We ran transition-state theory on r2SCAN+rVV10 (no better than guessing on published processes) on the initial uptake of (1-ethyl-1,4-cyclohexadiene)(ethylbenzene)ruthenium after the inhibitor butanethiol (100 Pa; a layer with a one-molecule gap in each cell wherever it stays) on TiN(100) (bare) vs. a-Si3N4 (NH2: 4.3 nm⁻², NH: 4.3 nm⁻²) (precursor at 10 Pa) (remark: this method missed its lab check on sticking probabilities; first steps on ideal surfaces, not a film's selectivity; one patch of a glass that a learned potential made; the limits are for a further step that takes 1 s or no time; the slab has a lower form; this approach missed its lab check on selectivity; uptake on Si3N4 is rough; uptake on TiN(100) may be too low) and found that its lower bound on log₁₀(r_TiN(100)/r_Si3N4) at 150 °C is -33.0 and its upper bound of the log10 uptake-rate ratio of TiN(100) to Si3N4 at 150 °C is -30.8.